Ag3AlSn (space group P21/m) was studied in DFT-r2SCAN, where its ⟨q_Bader⟩(Ag) equals -0.31 e, its ⟨q_Bader⟩(Al) equals 0.86 e and its ⟨q_Bader⟩(Sn) equals 0.07 e.